First-principles data

| Crystal | Space group | System | Method | Remark | Result |
|---|---|---|---|---|---|
| Au | Fm-3m, #225 | freestanding 3.06-nm-thick (110)-oriented thin film, 21 atomic layers, 300 K, current along [1-10] | RPBE on rescaled r2SCAN geometries | not checked against measurements | G_ball/W 35.1 G₀/nm; ballistic Landauer conductance per cross-sectional area G/A 0.872 ×10¹⁵ S/m²; ballistic G/A as a fraction of the bulk value 0.999; CRTA conductivity divided by the bulk value at identical τ 0.951 |
| amorphous Al2O3 | - | one He atom, at one cell's lowest site, centred 2.52 Å from the nearest atom of the undisturbed glass, closest contact He to Al 2.58 Å, at rest | r2SCAN+rVV10 | a learned potential made the glass | Bader charge on He -0.03 e; largest atomic displacement u_max (glass atoms only) 0.07 Å; energy cost of deforming the glass 0.01 eV |
| (110) surface of tungsten carrying 5.3 Cl per nm² on the terrace | - | etch step *WCl3 + *Cl → WCl4(g) (the W is an adatom, and takes Cl from the terrace), 1.13 nm² cell | r2SCAN+rVV10 | not checked against measurements; a structure isn't fully relaxed | reaction energy with the product kept adsorbed in its lowest-energy geometry found -0.02 eV |
| Cu2O(100) with 5.6 bridging OH per nm² (a model of copper's native oxide) | - | reaction [C5H7O2]* + Hf(NMe2)4 → NMe2* + [C5H7O2]Hf(NMe2)3* (Hf(NMe2)4 = tetrakis(dimethylamido)hafnium) at a full inhibitor layer of acetylacetone (enol) (bound by Hacac + OH* → C5H7O2* + H2O; 2.8 per nm²), 1.43 nm² cell | r2SCAN+rVV10 | not checked against measurements; a surface atom is drawn up, over an unknown barrier; in the adsorbed product the ligand only bridges to the surface | energy change of reaction from isolated reactants to adsorbed products -0.02 eV |
| diamond cubic Si | Fd-3m | Al on Si's site next to Al on Si's site, charge -1, spin 1/2, about D3d symmetry, nucleus: Si with 4 Si at 2.35 to 2.36 Å, 5.86 Å from the atom with the most spin, mean of 6 alike | DD-PBE0 on HSE06 geometries | the isotropic part lacks core polarization | A_iso(²⁹Si) -6.82 MHz; anisotropic ²⁹Si hyperfine constant b (A∥ = a + 2b) -1.50 MHz |
| amorphous InGaZnO4 of low density (5.53 g/cm³) | - | O atom (bonded to 2 Ga and 1 Zn; 2.62 Å from the defect) at interstitial H (charge -1; as H on metal; nearest metals Ga at 1.7 Å, Ga at 2.0 Å, Zn at 2.9 Å, Ga at 2.9 Å and Ga at 3.4 Å) | LAK on r2SCAN geometries | such values missed their lab check; a learned potential made the glass; usually not the lowest form at this charge; includes a lasting rearrangement of the glass | ¹⁷O C_Q 4.37 MHz |
| Re on W's site in free-standing monolayer WSe2 (2H) under 2% biaxial tension | - | - | dielectric-dependent range-separated hybrid r2SCAN | - | ground-state charge for electron chemical potential at midgap 1 e; stable charge state, max. 1 e; most negative stable charge state -1 e |
| a-SiO2 (4.1 OH/nm²) | - | bis(ethylcyclopentadienyl)ruthenium adsorbed on a full inhibitor layer of acetic acid (bound by AcOH + OH* → C2H3O2* + H2O; 3.4 per nm²), less one molecule per cell,, 1.45 nm² cell | r2SCAN+rVV10 | one patch of a glass that a learned potential made; the slab has a lower form | d(H_ads–O_surf), shortest 2.55 Å; precursor Ru height relative to the top of the undisturbed layer (highest heavy atom) 0.5 Å; q_Bader of the adsorbed molecule 0.02 e |
| SiMe4 adsorbed on Ge(100)-(2×1), with one Cl on each dimer atom | - | coverage 0.78 per nm², intact | RPBE-D3//r2SCAN+rVV10 | not checked against measurements | adsorbate binding energy E_b (more negative = stronger binding) -0.28 eV |
| gas-phase reaction CH3CH2SH + cyclo[OSiH2OSiH2OSiH2OSiH2] → CH3CH2SSiH2OSiH2OSiH2OSiH2OH | - | second reactant: a molecular model of a siloxane ring of four Si; surface modeled: silica | ωB97X-D3(BJ) | - | Δ‡S at 298 K and 1 bar (singlet PES, referenced to separated reactants) -193.2 J/(mol K); change in zero-point energy on going from the free reactants to the singlet transition state 0.9 kJ mol⁻¹ |
| two-atom system of uncharged Li and In in free space | - | lowest electronic state found, the interaction energy over the bare nuclei's repulsion | scalar-relativistic r2SCAN | not checked against measurements | screening function χ at an internuclear separation of 0.8 Å 0.0299; screening function χ at an internuclear separation of 0.9 Å 0.0215; screening function χ at an internuclear separation of 1 Å 0.0155; screening function χ at an internuclear separation of 1.1 Å 0.0114; screening function χ at an internuclear separation of 1.2 Å 0.00844; screening function χ at an internuclear separation of 1.3 Å 0.00633 |
| polar o-HfO2 with 6.25% of the cations replaced by Ti | - | stress-free, one quasi-random Hf30Ti2O64 cell | r2SCAN+rVV10 | - | mean static dielectric constant at fixed strain 23.0; ε_aa(0) at fixed strain, a being the long axis 20.3; ε_22^S (static) 25.2; ε_cc(0) at fixed strain, c being the polar axis 23.5 |
| the reaction RuO(EtCp)* → Ru(EtCp)* + O* on Ru(10-11) | - | - | r2SCAN+rVV10//rev-vdW-DF2 | this method puts whole depositions too far uphill | ΔE_rxn (species adsorbed separately) -0.53 eV |
| gas-phase reaction CH3CH2OH + Si(NH2)(OSiH3)3 → NH3 + Si(OSiH3)3(OCH2CH3) | - | second reactant: a molecular model of an amino group on oxide; surface modeled: silicon oxynitride | ωB97M-V//ωB97X-D3(BJ) | - | Eckart κ(T) for the highest transition state at T = 100 °C 2.7; Eckart κ(T) for the highest transition state at T = 200 °C 1.8; Eckart κ(T) for the highest transition state at T = 300 °C 1.5; Eckart κ(T) for the highest transition state at T = 400 °C 1.3 |
| Si–N bond cleavage by HF together with H3O⁺ in the silicon nitride cluster model Si(NH2)2(OH)-NHSiH3 in aqueous solution | - | 3 further explicit waters, etchant at 1 mol/L, its parts already together, an alternative to the lowest path found, associative path | ωB97M-V/SMD//B3LYP-D4 | this method missed its lab check; ωB97M-V's Si-N barriers are far below those from measured etch rates | activation free energy at 25 °C (largest rise from the reactants or any earlier minimum) 37.7 kJ mol⁻¹ |
| ZnI_ads → Zn_ads + I_ads on the (110) surface of molybdenum | - | - | r2SCAN+rVV10//rev-vdW-DF2 | the same calculation in rev-vdW-DF2 missed its lab check; a bond is so stretched that an adsorbate may be little more than its pieces; the path may rise further; the barrier may be far too high, as the path may not begin at the reactant's lowest pose; the path may not begin at the reactant's pose; only an estimate, as no saddle converged | activation energy (E_a) relative to the adsorbed reactant state 0.90 eV |